Q: What does r2SCAN meta-GGA give for In$_2$HgCu$_2$Se$_5$ in Cm, #8?
A: The shear modulus (Hill average) is 20.77 GPa, the Young's modulus (Hill average) is 55.71 GPa, the Poisson's ratio (Hill average) is 0.341, the longitudinal speed of sound in a polycrystal is 3.727 km/s, the transverse speed of sound in a polycrystal is 1.831 km/s and the elastic Debye temperature is 207.9 K.

Q: What does HSE06 hybrid DFT give for InAl2Ga2P3As2 in Cm?
A: The theoretical band gap is 2.17 eV.